LAK ΔSCF on r2SCAN geometries gives an In atom (neighbours O at 2.18, 2.19, 2.20, 2.20 and 2.23 Å; H at 1.92 Å; nearest metal In at 3.03 Å; 1.92 Å from the defect) at an O vacancy holding one H (charge -1; as H on metal; the missing O was bonded to 3 In; nearest metals In at 1.7 Å, In at 1.9 Å, In at 2.2 Å, In at 3.3 Å and In at 3.7 Å) in amorphous indium-zinc oxide (2:1 In:Zn) (remark: not checked against measurements; a learned potential made the glass; it may ionize in a larger cell; metals trap two of the electrons, and in HSE06 such forms are almost never as stable as charge +1; without the cell's charged background, about 0.2 eV higher per unit of positive charge) a XPS chemical shift ΔE_b of the In 3d level relative to its mean in the defect-free film of 0.34 eV.
HSE06 ΔSCF on r2SCAN geometries predicts that an In atom (with a share of the trapped electrons; neighbours O at 2.15, 2.21, 2.34 and 2.45 Å; nearest metal Ga at 3.07 Å; 3.48 Å from the defect) at an O vacancy holding one H (charge -1; as H on metal; the missing O was bonded to 2 In and 1 Ga; nearest metals Ga at 1.8 Å, In at 2.0 Å, In at 2.4 Å, In at 3.4 Å and In at 3.5 Å) in amorphous indium-gallium oxide (2:1 In:Ga) (remark: not checked against measurements; a learned potential made the glass; it may ionize in a larger cell; metals trap two of the electrons, and in HSE06 such forms are almost never as stable as charge +1; includes a lasting rearrangement of the glass; without the cell's charged background, about 0.2 eV higher per unit of positive charge) has a XPS chemical shift ΔE_b of the In 3d level relative to its mean in the defect-free film of -0.74 eV.
LAK ΔSCF on r2SCAN geometries predicts that an In atom (neighbours O at 2.08, 2.09, 2.10, 2.14 and 2.28 Å; nearest metal Zn at 3.05 Å) in amorphous indium-zinc oxide (1:2 In:Zn) (non-defective cell, melt-quench realization 6) (remark: not checked against measurements; a learned potential made the glass) has a XPS chemical shift ΔE_b of the In 3d level relative to its mean in the defect-free film of 0.06 eV.
r2SCAN ΔSCF gives an In atom (neighbours O at 2.11, 2.12, 2.14, 2.17, 2.21 and 2.57 Å; nearest metal In at 3.22 Å; 2.6 Å from the defect) at interstitial H (charge +1; as a hydroxyl; nearest metals Ga at 2.4 Å, In at 2.6 Å, In at 2.7 Å, In at 2.8 Å and In at 3.1 Å) in amorphous indium-gallium oxide (3:1 In:Ga) (remark: not checked against measurements; a learned potential made the glass; without the cell's charged background, about 0.2 eV higher per unit of positive charge) a XPS chemical shift ΔE_b of the In 3d level relative to its mean in the defect-free film of 0.23 eV.
HSE06 ΔSCF on r2SCAN geometries gives an In atom (neighbours O at 2.10, 2.15, 2.19, 2.29, 2.31 and 2.37 Å; nearest metal In at 3.32 Å) in amorphous In-Ga-Zn oxide (In:Ga:Zn = 10:1:1) (defect-free, quenched sample 6) (remark: not checked against measurements; a learned potential made the glass) a XPS chemical shift ΔE_b of the In 3d level relative to its mean in the defect-free film of 0.15 eV.
LAK ΔSCF on r2SCAN geometries predicts that an In atom (neighbours O at 2.06, 2.07, 2.24, 2.25 and 2.42 Å; H at 1.95 Å; nearest metal In at 3.12 Å; 1.95 Å from the defect) at an O vacancy holding two H (charge +2; as one H on metal and a hydroxyl; the missing O was bonded to 2 In and 2 Zn; nearest metals In at 2.1 Å, In at 2.2 Å, Zn at 2.6 Å, Zn at 3.1 Å and Zn at 3.2 Å) in amorphous In-Ga-Zn oxide (In:Ga:Zn = 2:1:3) (remark: not checked against measurements; a learned potential made the glass; without the cell's charged background, about 0.2 eV higher per unit of positive charge) has a XPS chemical shift ΔE_b of the In 3d level relative to its mean in the defect-free film of 0.13 eV.
r2SCAN ΔSCF predicts that an In atom (with a share of the trapped electrons; neighbours O at 2.16, 2.17, 2.28 and 2.33 Å; nearest metal In at 2.86 Å; 1.6 Å from the defect) at an O vacancy with one H 2.8 Å away (charge -1; as H on metal; the missing O was bonded to 3 In; the metals nearest to the vacant site are In at 1.6 Å, In at 1.8 Å, In at 2.3 Å, In at 3.2 Å and Ga at 3.6 Å) in amorphous InGaZnO_x (In/Ga/Zn molar ratio 3/1/1) (remark: not checked against measurements; a learned potential made the glass; it may ionize in a larger cell; metals trap two of the electrons, and in HSE06 such forms are almost never as stable as charge +1; without the cell's charged background, about 0.2 eV higher per unit of positive charge) has a XPS chemical shift ΔE_b of the In 3d level relative to its mean in the defect-free film of -0.22 eV.
HSE06 ΔSCF on r2SCAN geometries gives an In atom (with a share of the trapped electrons; neighbours O at 2.14, 2.19 and 2.22 Å; nearest metal In at 2.86 Å; 1.79 Å from the defect) at an O vacancy (charge 0; the missing O was bonded to 3 In and 1 Zn; nearest metals In at 1.8 Å, In at 2.0 Å, Zn at 2.5 Å, In at 2.7 Å and In at 3.5 Å) in amorphous indium-zinc oxide (1:3 In:Zn) (remark: not checked against measurements; a learned potential made the glass; it may ionize in a larger cell) a XPS chemical shift ΔE_b of the In 3d level relative to its mean in the defect-free film of -0.58 eV.
HSE06 ΔSCF on r2SCAN geometries predicts that an In atom (neighbours O at 2.06, 2.06, 2.19 and 2.22 Å; H at 1.85 and 2.37 Å; nearest metal In at 3.12 Å; 1.85 Å from the defect) at an O vacancy holding two H (charge 0; as two H on metals; the missing O was bonded to 1 In, 1 Ga and 1 Zn; nearest metals Ga at 1.7 Å, Zn at 2.1 Å, In at 2.2 Å, Zn at 3.4 Å and Ga at 3.5 Å) in amorphous InGaZnO_x (In/Ga/Zn molar ratio 2/1/2) (remark: not checked against measurements; a learned potential made the glass) has a XPS chemical shift ΔE_b of the In 3d level relative to its mean in the defect-free film of -0.13 eV.
r2SCAN ΔSCF on HSE06 geometries gives an In atom (bonded to 5 O at 2.11 to 2.28 Å and 1 N at 2.36 Å; bonded to the added N; 2.7 Å into the amorphous In3GaZn2O8 from the interface) at N on O's site with added H (charge 0; 2.4 Å into the amorphous In3GaZn2O8 from the interface) in a stack of non-crystalline HfO2 layer over a non-crystalline In3GaZn2O8 underlayer (remark: atoms' shifts narrowly missed their lab check; one small model of the interface) an In 3d BE shift vs. the same atom without the defect of 0.28 eV.
LAK ΔSCF on r2SCAN geometries gives an In atom (neighbours O at 2.06, 2.10, 2.14, 2.19 and 2.45 Å; nearest metal In at 3.09 Å; 2.26 Å from the defect) at an O vacancy (charge +2; the missing O was bonded to 3 In; nearest metals In at 2.3 Å, In at 2.5 Å, In at 2.8 Å, In at 3.0 Å and In at 3.1 Å) in amorphous In-Ga-Zn oxide (In:Ga:Zn = 4:1:1) (remark: not checked against measurements; a learned potential made the glass; without the cell's charged background, about 0.2 eV higher per unit of positive charge) a XPS chemical shift ΔE_b of the In 3d level relative to its mean in the defect-free film of 0.71 eV.
HSE06 ΔSCF on r2SCAN geometries predicts that an In atom (with a share of the trapped electrons; neighbours O at 2.14, 2.22, 2.23 and 2.31 Å; nearest metal Ga at 2.74 Å; 2.18 Å from the defect) at an O vacancy (charge 0; the missing O was bonded to 1 In and 2 Ga; nearest metals Ga at 1.6 Å, Ga at 2.1 Å, In at 2.2 Å, Ga at 3.0 Å and Ga at 3.3 Å) in amorphous indium-gallium oxide (1:5 In:Ga) (remark: not checked against measurements; a learned potential made the glass) has a XPS chemical shift ΔE_b of the In 3d level relative to its mean in the defect-free film of -0.27 eV.